crystal  space group  system  functional  remark  result
low-density amorphous InGaZnO₄ (4.75 g/cm³)  -  O atom (bonded to 2 Ga and 1 Zn; 2.82 Å from the defect) at an O vacancy (charge 0; the missing O was bonded to 1 In and 2 Zn; nearest metals In at 2.0 Å, Zn at 2.2 Å, Zn at 2.6 Å, Ga at 3.1 Å and Ga at 3.3 Å)  r2SCAN  such values missed their lab check; a learned potential made the glass; includes a lasting rearrangement of the glass  nuclear quadrupole coupling constant C_Q of ¹⁷O 4.45 MHz; quadrupole asymmetry parameter η 0.31
alpha-quartz SiO2  P3221  N on O's site next to interstitial F, charge 0, atom: F with 1 N at 1.45 Å, part of the defect  HSE06 ΔSCF on r²SCAN geometries  such values missed their lab check, which had only other elements  F 1s XPS chemical shift vs. F on the O site (q = +1) -3.86 eV